First-principles data

DFT-r2SCAN run on Ru in P63/mmc, B-C pair (interstitial B and interstitial C), 96-site supercell, 3.51 Å apart, sharing 1 host neighbour, B beside 6 Ru, C beside 6 Ru finished: change in the relaxation volume on pairing = 0.2 Å³, largest displacement of a host atom = 0.14 Å, Bader charge of B = -0.04 e, shortest B-Ru distance = 2.00 Å, Bader charge of C = -0.84 e, shortest C-Ru distance = 1.98 Å